* orthorhombic MgNaKSiS₄ (I222): r2SCAN+D3(BJ)-ATM (remark: doubtful: the cell and its end members may not have kept one structure) energy of mixing from Na2MgSiS4 and K2MgSiS4 in the I-42m structure 9.222 meV/atom